Simulation summary

clean (100) facet of the cubic polymorph of TaN (distorted structure), surface Ta atom (bonded to 5 N, and to C of the adsorbate; 0.6 Å below the adsorbate-free surface's top heavy atom; one of 3 alike) beside intact adsorbed hexafluorobutadiene, adsorbed at a surface density of 0.65 × 10¹⁴ per cm² / r2SCAN ΔSCF on r2SCAN+rVV10 geometries (remark: its lab check passed, but had no case like this; the thin slab distorts; the surface is metastable, as it has a lower form; the slab is probably too thin, so it may be 0.4 eV off; its calibration, in a metal, may not carry over; at best metastable, as a reacted form is lower) / Ta 4f7/2 BE (vs. E_F, one-point calibration to experiment) 23.75 eV